the gas-phase ligand-exchange TS for Ta(CH3)3Cl2 + GeH4 → TaH(CH3)2Cl2 + GeH3CH3 (on the singlet surface) was studied in ωB97X-D3(BJ), where its length of the Ta-C bond being cleaved equals 2.36 Å, its Ta–C Mayer BO (bond being broken) equals 0.63, its length of the Ge-H bond being cleaved equals 1.76 Å, its Ge–H Mayer BO (bond being broken) equals 0.36, its forming Ta–H bond length equals 1.83 Å and its Mayer bond order (MBO) of the Ta–H bond being formed equals 0.51.